Computed values

1. amorphous Si3N4 with 4.3 NH2 and 4.3 NH per 100 Å² of surface, reaction N-H* + RuCp2 → N-Ru(C5H5)* + CpH (RuCp2 = bis(cyclopentadienyl)ruthenium) at a full inhibitor layer of butanal (bound by butanal → C4H8O*; 0.9 per nm²), at a gas pressure of 10 Pa, in a 1.16 nm² simulation cell: transition-state theory on r2SCAN+rVV10 (remark: not checked against measurements; its edge-sharing tetrahedra may be unusually reactive; one patch of a glass that a learned potential made; the slab has a lower form; with estimated vibrations) base-10 logarithm of the product desorption rate constant in s⁻¹ at 250 °C 7.7, log10 of the reaction probability per impingement at T = 250 °C -20.4